Simulation summary

NbSi2 (P6222), free-standing 0.59 nm diameter [2-1-10] nanowire, 9 atoms per repeat, as Nb3Si6, 300 K, current along the wire
functional: RPBE on rescaled r2SCAN geometries
remark: not checked against measurements; partly reconstructed from the ideal cut; functionals differ widely on its moments
ballistic conductance (Fermi level shifted by -0.2 eV): 1.60 G₀
ballistic conductance (Fermi level shifted by -0.1 eV): 2.00 G₀
ballistic conductance (Fermi level shifted by +0.1 eV): 1.97 G₀
ballistic conductance (Fermi level shifted by +0.2 eV): 0.908 G₀

Hf1 Si2 (Cmcm), suspended 0.58 nm diameter [100]-oriented nanowire, 6 atoms/cell, cell formula Hf2Si4, 300 K, I ∥ wire axis
functional: r2SCAN
remark: not checked against measurements; magnetic here, unlike the bulk, perhaps spuriously; another spin state competes
ballistic conductance (Fermi level shifted by -0.2 eV): 3.42 G₀
ballistic conductance (Fermi level shifted by -0.1 eV): 3.49 G₀
ballistic conductance (Fermi level shifted by +0.1 eV): 2.85 G₀
ballistic conductance (Fermi level shifted by +0.2 eV): 1.78 G₀

TiSi2 (Cmcm), free-standing 1.23 nm diameter [001] nanowire, 30 atoms per repeat, as Ti10Si20, 300 K, current along the wire
functional: RPBE on rescaled r2SCAN geometries
remark: not checked against measurements
ballistic conductance: 4.78 G₀
ballistic conductance per cross-sectional area: 0.304 ×10¹⁵ S/m²
ratio to the bulk's ballistic conductance per area: 0.832
ratio to the bulk's conductivity (at the same constant relaxation time): 0.491

Cu3Al (Pmmn), free-standing 0.76 nm diameter [100] nanowire, with the a axis shorter than b, 16 atoms per repeat, as Al4Cu12, 300 K, current along the wire
functional: r2SCAN
remark: not checked against measurements
ballistic conductance (Fermi level shifted by -0.2 eV): 7.91 G₀
ballistic conductance (Fermi level shifted by -0.1 eV): 6.11 G₀
ballistic conductance (Fermi level shifted by +0.1 eV): 5.95 G₀
ballistic conductance (Fermi level shifted by +0.2 eV): 5.86 G₀

Ti (P63/mmc), free-standing 0.47 nm diameter [2-1-10] nanowire, 3 atoms per repeat, 300 K, current along the wire
functional: PBEsol on rescaled r2SCAN geometries
remark: not checked against measurements
ballistic conductance: 3.53 G₀
ballistic conductance per cross-sectional area: 1.58 ×10¹⁵ S/m²
ratio to the bulk's ballistic conductance per area: 2.43
ratio to the bulk's conductivity (at the same constant relaxation time): 2.13
share of the ballistic conductance in the majority spin channel: 56 %

Al1 Os1 (Pm-3m), suspended 0.8 nm diameter [110]-oriented nanowire, 16 atoms/cell, cell formula Al8Os8, 300 K, I ∥ wire axis
functional: RPBE on rescaled r2SCAN geometries
remark: not checked against measurements; partly reconstructed from the ideal cut; functionals differ widely on its moments; its moments gain little, and may vanish with more k-points
ballistic conductance: 4.52 G₀
ballistic conductance per cross-sectional area: 0.673 ×10¹⁵ S/m²
ratio to the bulk's ballistic conductance per area: 0.505
ratio to the bulk's conductivity (at the same constant relaxation time): 0.263
share of the ballistic conductance in the majority spin channel: 42 %

TaC (Fm-3m), free-standing 0.79 nm diameter [110] nanowire, 14 atoms per repeat, as Ta7C7, 300 K, current along the wire
functional: RPBE on rescaled r2SCAN geometries
remark: not checked against measurements; functionals differ widely on its moments
ballistic conductance: 4.80 G₀
ballistic conductance per cross-sectional area: 0.744 ×10¹⁵ S/m²
ratio to the bulk's ballistic conductance per area: 0.703
ratio to the bulk's conductivity (at the same constant relaxation time): 0.246
share of the ballistic conductance in the majority spin channel: 66 %

P1 Ta1 (I41md), suspended 1.7 nm diameter [100]-oriented nanowire, 48 atoms/cell, cell formula Ta24P24, 300 K, I ∥ wire axis
functional: r2SCAN
remark: not checked against measurements; magnetic here, unlike the bulk, perhaps spuriously
ballistic conductance (Fermi level shifted by -0.2 eV): 5.65 G₀
ballistic conductance (Fermi level shifted by -0.1 eV): 5.28 G₀
ballistic conductance (Fermi level shifted by +0.1 eV): 6.92 G₀
ballistic conductance (Fermi level shifted by +0.2 eV): 7.11 G₀

Cu2Al3 (P-3m1), free-standing 0.86 nm diameter [0001] nanowire, 20 atoms per repeat, as Al12Cu8, 300 K, current along the wire
functional: PBEsol on rescaled r2SCAN geometries
remark: not checked against measurements; very sensitive to the Fermi level
ballistic conductance: 2.91 G₀
ballistic conductance per cross-sectional area: 0.388 ×10¹⁵ S/m²
ratio to the bulk's ballistic conductance per area: 0.678
ratio to the bulk's conductivity (at the same constant relaxation time): 0.411

N1 Ta1 (Fm-3m), suspended 0.42 nm diameter [110]-oriented nanowire, 4 atoms/cell, cell formula Ta2N2, 300 K, I ∥ wire axis
functional: r2SCAN
remark: not checked against measurements; magnetic here, unlike the bulk, perhaps spuriously; another spin state competes; another spin state is nearly tied, and may conduct very differently
ballistic conductance: 2.00 G₀
ballistic conductance per cross-sectional area: 1.13 ×10¹⁵ S/m²
ratio to the bulk's ballistic conductance per area: 0.686
ratio to the bulk's conductivity (at the same constant relaxation time): 0.519
share of the ballistic conductance in the majority spin channel: 75 %

Ru2 Si1 (Pnma), suspended 0.61 nm diameter [100]-oriented nanowire, 12 atoms/cell, cell formula Ru8Si4, 300 K, I ∥ wire axis
functional: RPBE on rescaled r2SCAN geometries
remark: not checked against measurements; functionals differ widely on its moments; very sensitive to the Fermi level
ballistic conductance (Fermi level shifted by -0.2 eV): 2.31 G₀
ballistic conductance (Fermi level shifted by -0.1 eV): 2.78 G₀
ballistic conductance (Fermi level shifted by +0.1 eV): 1.17 G₀
ballistic conductance (Fermi level shifted by +0.2 eV): 1.37 G₀

Os1 Si1 (Pm-3m), suspended 0.44 nm diameter [111]-oriented nanowire, 6 atoms/cell, cell formula Os3Si3, 300 K, I ∥ wire axis
functional: RPBE on rescaled r2SCAN geometries
remark: not checked against measurements
ballistic conductance (Fermi level shifted by -0.2 eV): 3.04 G₀
ballistic conductance (Fermi level shifted by -0.1 eV): 3.00 G₀
ballistic conductance (Fermi level shifted by +0.1 eV): 2.81 G₀
ballistic conductance (Fermi level shifted by +0.2 eV): 2.75 G₀

Ta2Si (I4/mcm), free-standing 0.83 nm diameter [100] nanowire, 21 atoms per repeat, as Ta14Si7, 300 K, current along the wire
functional: PBEsol on rescaled r2SCAN geometries
remark: not checked against measurements; functionals differ widely on its moments
ballistic conductance (Fermi level shifted by -0.2 eV): 1.41 G₀
ballistic conductance (Fermi level shifted by -0.1 eV): 1.81 G₀
ballistic conductance (Fermi level shifted by +0.1 eV): 1.75 G₀
ballistic conductance (Fermi level shifted by +0.2 eV): 1.83 G₀